{"formula": "half-Heusler InLiGe (110)", "xc": "PET-MAD, on structures that it relaxed and DFT didn't", "remark": "on (110), with the saddle 0.18 eV below the gas", "dissociative adsorption barrier of gas-phase H₂O (MLIP, on MLIP-relaxed structures) [eV]": 0.00}